tetragonal InTlPt4Hf4Sb2 (space group I-4, No. 82) was studied in r2SCAN, where its E_form equals -1.0 eV/atom.
HfFeRhIn (space group P-42m) was studied in MACE-MPA-0 (machine-learned potential), where its E_form equals -0.4 eV/atom.
In6AlGaPtO8 (space group F-43m) was studied in PBEsol, where its E_form equals -1.6 eV/atom.
Within r2SCAN, CoTi3Cu4 (space group P4mm) is found to have an E_form of 0.0 eV/atom.
Within optB86b-vdW, orthorhombic WVZr (space group Imma, No. 74) is found to have an E_form of -0.1 eV/atom.
monoclinic Ba2In2O5 (barium indate) (space group P21/c, No. 14) was studied in LDA (remark: doubtful: it includes the strain energy of another functional's geometry), where its E_form equals -2.1 eV/atom.
NbZr2Te3SSe2 (space group Cm) was studied in MACE-MPA-0 (machine-learned potential) (remark: doubtful: it includes the strain energy of another functional's geometry), where its E_form equals -1.0 eV/atom.
Within r2SCAN+SOC, tetragonal In3PtZr4 (space group P4/mmm, No. 123) is found to have an E_form of -0.6 eV/atom.